ReMo<sub>2</sub>WS<sub>8</sub> (P3m1) by PBE+D3(BJ) → DOS within ~0.4 eV of E<sub>F</sub> 0.254 states/eV per atom, spin polarization ratio near the Fermi energy 11.37 %, largest local magnetic moment (spin contribution) 0.252 μB
Sn<sub>2</sub>W<sub>2</sub>S<sub>3</sub>Se<sub>5</sub> (P3m1), at 6 GPa by PBE+D3(BJ) → DOS within ~0.4 eV of E<sub>F</sub> 0.292 states/eV per atom
Ge<sub>3</sub>ZrPtS<sub>7</sub> (I4mm) by r²SCAN (remark: doubtful: the average over energy may be far from the value at the Fermi level itself, and can even change the other way) → DOS within ~0.4 eV of E<sub>F</sub> 0.214 states/eV per atom
TaCrAs<sub>2</sub>Cl<sub>2</sub> (P-6m2) by rev-vdW-DF2 → DOS within ~0.4 eV of E<sub>F</sub> 0.378 states/eV per atom
W3C (Pnma), -2.4% biaxial strain in the (010) plane by DFT-LDA → DOS within ~0.4 eV of E<sub>F</sub> 0.463 states/eV per atom, energy difference ΔE with respect to the unstrained lattice 28.93 meV atom⁻¹, average in-plane stress (tensile positive) -14.60 GPa
Ti2V2CN (C2/m) by DFT-LDA → DOS within ~0.4 eV of E<sub>F</sub> 0.646 states/eV per atom
Ir<sub>2</sub>RuTiO<sub>8</sub> (Cmm2), +0.8% uniaxial strain along [010] by GGA-PBEsol → DOS within ~0.4 eV of E<sub>F</sub> 0.490 states/eV per atom
Nb<sub>2</sub>CN (Imma) by r²SCAN → DOS within ~0.4 eV of E<sub>F</sub> 0.345 states/eV per atom
Ti2NbW3Al10 (P4mm) by GGA-PBEsol → DOS within ~0.4 eV of E<sub>F</sub> 0.497 states/eV per atom
AlTi<sub>6</sub>SiC<sub>4</sub> (P-6m2) by DFT-LDA → DOS within ~0.4 eV of E<sub>F</sub> 0.324 states/eV per atom
Nb<sub>2</sub>S<sub>2</sub>SeTe (P3m1), P3m1 order with 23% unlike pairs by optB86b-vdW (remark: doubtful) → DOS within ~0.4 eV of E<sub>F</sub> 0.804 states/eV per atom
Fe5B2Si (I4/mcm), -0.75% uniaxial strain along [001] by AM05 → DOS within ~0.4 eV of E<sub>F</sub> 0.905 states/eV per atom, spin polarization ratio near the Fermi energy -41.97 %, largest local magnetic moment (spin contribution) 2.062 μB